DFT results

Q: What does PBEsol give for ordered Hg0.5Cd0.5S0.5Te0.25Se0.25 [Cm] (R3m order)?
A: The calculated band gap is 0.00 eV.

Q: What does RS-DDH give for NaFeF6 (sodium iron fluoride) [R-3]?
A: The net magnetic moment is 0.38 μB per atom.

Task: estimate the HSE06 result for Pd2Pt2Al [I4/mmm] (remark: doubtful: it includes the strain energy of another functional's geometry).
Answer: formation energy -0.57 eV per atom

Q: What does PBEsol give for TaWMo2C4 (tantalum tungsten molybdenum carbide) [P3m1] (+1% biaxial strain in the (0001) plane)?
A: The volume is 10.6 Å³ per atom.

Q: What does r2SCAN give for wolframite-type MgMoO4 [P2/c]?
A: The mean electron effective mass is 1.82 electron masses.

Q: What does PBEsol+SOC give for Cr2Os [Fd-3m]?
A: The density of states within about 0.2 eV of the Fermi level is 0.814 states/eV per atom.

Q: What does HSE06 give for Al5AgSeS7 [R3m]?
A: The calculated band gap is 2.39 eV.

Task: estimate the PET-OMAD-S (machine-learned potential) result for NbVO5 (niobium vanadium oxide) [P4/nmm] (+2% uniaxial strain along [001]).
Answer: volume 13.6 Å³ per atom

Task: estimate the PBEsol result for Ba2FePbS6 [P4/mmm].
Answer: net magnetic moment 0.37 μB per atom

Task: estimate the HSEsol+SOC result for Bi-IV.
Answer: density of states within about 0.2 eV of the Fermi level 0.485 states/eV per atom

Q: What does HSE06 give for MoAgCl6 [R-3] (+1% uniaxial strain along [1-100]) (remark: doubtful)?
A: The calculated band gap is 0.76 eV.

Q: What does HSE06 give for Mn4SnC2As [P-6m2] (remark: not the ground state; doubtful)?
A: The formation energy is 0.23 eV per atom.

Task: estimate the vdW-DF-cx result for BaSb (barium antimonide) [Fm-3m].
Answer: calculated band gap 0.00 eV

Q: What does PBEsol give for ordered NaNbSe1.5Te0.5 [P3m1]?
A: The volume is 21.1 Å³ per atom.

Task: estimate the PET-OMat-S (machine-learned potential) result for Ba4AgAu2Bi [R-3m].
Answer: bulk modulus 24 GPa

Q: What does PET-OMat-S (machine-learned potential) give for Mn3NiAl4 intermetallic [Pmmm] (remark: without LO-TO splitting)?
A: The highest zone-center phonon frequency is 377 cm⁻¹.